First-principles data

Crystal & Case & Theory & Remark & Result \\
\hline
Ga_i near the a-Al2O3/a-InGa3Zn2O8 interface & depth 1.8 Å in amorphous InGa3Zn2O8 measured from interface 1, bonds to 4 O in the +3 charge state and to 3 O and 1 Zn in the +1 state & HISS & one site in one model; one charge is only metastable; the glass itself may hold the carrier; includes a wider rearrangement of the stack; not converged with the cell's size; an unsure charge correction; its depth differs with its charge; the same calculation in HSE06 missed its lab check & E(+3/+2) − EV, with EV of amorphous InGa3Zn2O8 4.23 eV \\
substitutional N on an O site near the amorphous HfO2/amorphous InGa3Zn2O8 interface & 2.3 Å from interface 1 on the amorphous InGa3Zn2O8 side & DFT-r2SCAN & one site in one model; the glass itself may hold the carrier; includes a wider rearrangement of the stack; its depth differs with its charge; the same calculation in HSE06 missed its lab check & E(+5/+4) − EV, with EV of amorphous InGa3Zn2O8 0.19 eV; E(+4/+1) − EV, with EV of amorphous InGa3Zn2O8 1.35 eV; E(+4/0) − EV, with EV of amorphous InGa3Zn2O8 1.32 eV \\